DFT results

crystal, symmetry, system, method, remark, result
quartz (silicon dioxide), "P3_221, trigonal", "vacancy on the Si sublattice neighboring interstitial H, net spin 0 μB at charge -1 and 1 μB at charge -2", DD-r²SCAN, "a lower electronic state was found; one charge is never the lowest (negative U); other motions may carry the capture; one vibration describes it poorly; such barriers missed their lab check, and real ones can be far lower", Marcus barrier for hole capture in charge state -2 0.10 eV
disilicon dinitride oxide (Si2N2O), "Cmc2_1, orthorhombic", "N antisite on the O site, net spin 2 μB at charge +1 and 1 μB at charge 0, in a metastable form at charge 0", DFT-HSE06, "the carrier changes its orbital on the way; from an extrapolated curve; such barriers missed their lab check, and real ones can be far lower", Marcus barrier for hole capture in charge state 0 0.09 eV
4H-silicon carbide, -, "Mg substituting for Si neighboring Mg substituting for Si, on the hexagonal site of Si and the quasi-cubic site of Si, net spin 2 μB at charge 0 and 3 μB at charge -1, in a metastable form at charge -1", DD-r²SCAN, "the spin is unsure; may be a broken-symmetry spin state; such barriers missed their lab check, and real ones can be far lower", Marcus barrier for hole capture in charge state -1 0.24 eV
sapphire (aluminum oxide), -, "N substituting for O neighboring a vacancy on the O sublattice, net spin 0 μB at charge +1 and 1 μB at charge 0", DFT-HSE06, "such barriers missed their lab check, and real ones can be far lower", "ΔEb for e⁻ capture (Marcus), initial charge state +1 1.04 eV; classical hole-capture energy barrier from the crossing of the configuration-coordinate curves, initial charge 0 1.31 eV; Marcus barrier for hole capture in charge state 0 1.10 eV"
zinc-blende ZnS, F-43m, "vacancy of S, net spin 0 μB at charge +2 and 1 μB at charge +1", DFT-HSE06, "one charge is never the lowest (negative U); such barriers missed their lab check, and real ones can be far lower", "ΔEb for e⁻ capture (Marcus), initial charge state +2 0.02 eV; Marcus barrier for hole capture in charge state +1 0.25 eV"
bixbyite indium(III) oxide, "Ia-3, cubic", "F substituting for O neighboring a vacancy on the In sublattice, on the In site with 6 O neighbours at a mean 2.19 Å, net spin 2 μB at charge +2 and 1 μB at charge +1", DFT-r2SCAN, "the same atoms are lower as another defect; one charge would lose its carrier to a band; the host also self-traps holes; from an extrapolated curve; such barriers missed their lab check, and real ones can be far lower", Marcus barrier for hole capture in charge state +1 0.15 eV
cubic yttria, -, "Sb substituting for Y, on the Y site with 6 O neighbours at a mean 2.28 Å, net spin 0 μB at charge 0 and 1 μB at charge -1, in a metastable form at charge -1", DFT-HSE06, "one charge is never the lowest (negative U); the carrier changes its orbital on the way; the host also self-traps holes; from an extrapolated curve; such barriers missed their lab check, and real ones can be far lower", Marcus barrier for hole capture in charge state -1 1.27 eV
HZO (HfZrO4), "Pc, monoclinic", "N substituting for O, on the O site with 2 Hf + 2 Zr neighbours at a mean 2.19 Å, net spin 0 μB at charge +7 and 1 μB at charge +6, in a metastable form at charge +6", DFT-r2SCAN, "it has rearranged away from the named sites; one charge is never the lowest (negative U); an unsure charge correction; a lower structure may be missing; the host also self-traps holes; from an extrapolated curve; such barriers missed their lab check, and real ones can be far lower", Marcus barrier for hole capture in charge state +6 1.01 eV
beta-silicon nitride, "P6_3/m, hexagonal", "Mg substituting for Si neighboring Ti substituting for Si, net spin 0 μB at charge 0 and 1 μB at charge -1, in a metastable form at charge -1", DFT-r2SCAN, "the spin is unsure; one vibration describes it poorly; the carrier changes its orbital on the way; from an extrapolated curve; such barriers missed their lab check, and real ones can be far lower", Marcus barrier for hole capture in charge state -1 0.84 eV
tetragonal STO, -, "Au substituting for Ti, net spin 0 μB at charge +1 and 1 μB at charge 0", DD-r²SCAN, "one charge is never the lowest (negative U); the carrier changes its orbital on the way; depends on the cell's size; may include a distortion of the host itself; such barriers missed their lab check, and real ones can be far lower", "ΔEb for e⁻ capture (Marcus), initial charge state +1 0.01 eV; classical hole-capture energy barrier from the crossing of the configuration-coordinate curves, initial charge 0 0.14 eV; Marcus barrier for hole capture in charge state 0 0.10 eV"
gallium(III) nitride (GaN), -, "O substituting for N neighboring a vacancy on the Ga sublattice, net spin 2 μB at charge 0 and 1 μB at charge -1", HISS, "the spin is unsure; such barriers missed their lab check, and real ones can be far lower", "ΔEb for e⁻ capture (Marcus), initial charge state 0 0.73 eV; Marcus barrier for hole capture in charge state -1 0.46 eV"
rutile stannic oxide, "P4_2/mnm, tetragonal", "Mg substituting for Sn, net spin 2 μB at charge 0 and 1 μB at charge -1", DFT-r2SCAN, "the spin is unsure; a lower electronic state was found; depends on the cell's size; such barriers missed their lab check, and real ones can be far lower", "ΔEb for e⁻ capture (Marcus), initial charge state 0 1.56 eV; classical hole-capture energy barrier from the crossing of the configuration-coordinate curves, initial charge -1 0.06 eV; Marcus barrier for hole capture in charge state -1 0.06 eV"
diamond (carbon), -, "S on a lattice site, net spin 1 μB at charge +1 and 0 μB at charge 0", DFT-r2SCAN, "other motions may carry the capture; the carrier changes its orbital on the way; such barriers missed their lab check, and real ones can be far lower", "ΔEb for e⁻ capture (Marcus), initial charge state +1 0.21 eV"
magnesia (MgO), -, "Pt substituting for Mg, net spin 0 μB at charge +2 and 1 μB at charge +1", DFT-r2SCAN, "the carrier changes its orbital on the way; such barriers missed their lab check, and real ones can be far lower", "ΔEb for e⁻ capture (Marcus), initial charge state +2 0.68 eV; classical hole-capture energy barrier from the crossing of the configuration-coordinate curves, initial charge +1 0.03 eV; Marcus barrier for hole capture in charge state +1 0.02 eV"
aluminum nitride (AlN), -, "Zn substituting for Al neighboring interstitial H, net spin 0 μB at charge 0 and 1 μB at charge -1, in a metastable form at charge 0", DD-r²SCAN, "one charge is never the lowest (negative U); other motions may carry the capture; one vibration describes it poorly; the carrier changes its orbital on the way; from an extrapolated curve; such barriers missed their lab check, and real ones can be far lower", Marcus barrier for hole capture in charge state -1 0.15 eV
β-gallium(III) oxide, -, "Zr substituting for Ga neighboring a vacancy on the Ga sublattice, on the Ga site with 4 O neighbours at a mean 1.84 Å and the Ga site with 4 O neighbours at a mean 1.84 Å, net spin 1 μB at charge -1 and 0 μB at charge -2, in a metastable form at charge -1", HISS, "it has rearranged away from the named sites; one charge is never the lowest (negative U); the host also self-traps holes; such barriers missed their lab check, and real ones can be far lower", Marcus barrier for hole capture in charge state -2 0.07 eV
rutile titania, "P4_2/mnm, tetragonal", "Ni substituting for Ti, net spin 0 μB at charge 0 and 1 μB at charge -1", HISS, "the same atoms are lower as another defect; the spin is unsure; a lower electronic state was found; depends on the cell's size; such barriers missed their lab check, and real ones can be far lower", "ΔEb for e⁻ capture (Marcus), initial charge state 0 1.23 eV"
gallium(III) phosphide (GaP), -, "As substituting for Ga, net spin 0 μB at charge +2 and 1 μB at charge +1", DFT-HSE06, "the same atoms are lower as another defect; such barriers missed their lab check, and real ones can be far lower", "ΔEb for e⁻ capture (Marcus), initial charge state +2 1.55 eV; classical hole-capture energy barrier from the crossing of the configuration-coordinate curves, initial charge +1 0.41 eV; Marcus barrier for hole capture in charge state +1 0.32 eV"
zinc(II) oxide (ZnO), -, "Pt substituting for Zn, net spin 2 μB at charge +2 and 1 μB at charge +1", DFT-r2SCAN, "the spin is unsure; the carrier changes its orbital on the way; other motions may carry the capture; from an extrapolated curve; such barriers missed their lab check, and real ones can be far lower", "ΔEb for e⁻ capture (Marcus), initial charge state +2 0.13 eV"
silicon (Si), -, "Sb on a lattice site neighboring interstitial C, net spin 0 μB at charge +1 and 1 μB at charge 0", DD-r²SCAN, "other motions may carry the capture; such barriers missed their lab check, and real ones can be far lower", "ΔEb for e⁻ capture (Marcus), initial charge state +1 0.30 eV"
cadmium telluride (CdTe), -, "Pd substituting for Cd, net spin 3 μB at charge +1 and 2 μB at charge 0", DD-r²SCAN, "such barriers missed their lab check, and real ones can be far lower", "ΔEb for e⁻ capture (Marcus), initial charge state +1 2.00 eV; Marcus barrier for hole capture in charge state 0 0.00 eV"
zinc-blende SiGe, -, "P substituting for Ge neighboring a vacancy on the Ge sublattice, an ordered alloy, net spin 0 μB at charge +1 and 1 μB at charge 0, in a metastable form at charge 0", DD-r²SCAN, "the same atoms are lower as another defect; such barriers missed their lab check, and real ones can be far lower", "ΔEb for e⁻ capture (Marcus), initial charge state +1 1.21 eV; classical hole-capture energy barrier from the crossing of the configuration-coordinate curves, initial charge 0 0.00 eV; Marcus barrier for hole capture in charge state 0 0.00 eV"
ferroelectric orthorhombic hafnia, -, "Mg substituting for Hf, net spin 1 μB at charge +1 and 0 μB at charge 0, in a metastable form at charge 0", DD-r²SCAN, "the same atoms are lower as another defect; the carrier changes its orbital on the way; such barriers missed their lab check, and real ones can be far lower", Marcus barrier for hole capture in charge state 0 0.00 eV
hexagonal lanthana, "P-3m1, trigonal", "Fe substituting for La, net spin 5 μB at charge 0 and 4 μB at charge -1", DFT-r2SCAN, "the carrier changes its orbital on the way; one vibration describes it poorly; such barriers missed their lab check, and real ones can be far lower", "ΔEb for e⁻ capture (Marcus), initial charge state 0 0.01 eV"